First-principles data

compound, symmetry, case, method, result
HfTa2W3C6, P4mm, on the lattice of HfTa2Nb3C6, GGA-PBEsol, density of states within about 0.4 eV of the Fermi level 0.410 states/eV per atom
Ba2GaAl, R3m, ε_biax = +3% in the (0001) plane, r²SCAN, "density of states within about 0.2 eV of the Fermi level 0.495 states/eV per atom; energy relative to the unstrained cell 14.65 meV/atom; mean in-plane stress, positive in tension 1.795 GPa"
La4NiPt3Si4, C2, at 1.5 GPa, r²SCAN, lattice constant a 5.984 Å; lattice constant b 14.40 Å; lattice constant c 5.985 Å; density 8.449 g/cm³; mean distance to the nearest neighbour 2.630 Å; shortest distance from Pt to its first shell of neighbours 2.442 Å
MgCd5S3Se3, P3m1, -, MS2, hole mass (harmonic mean over directions) 0.375 m_e